DFT results

Calculations on the (010) surface of Rb2P2MnS6 [P21/c] (12.2 Å film) with HSE06 yield an avg. NN distance r_NN of 2.317 Å, an extent of the slab's atomic coordinates along the surface normal of 10.42 Å and a min. internuclear distance of 2.011 Å.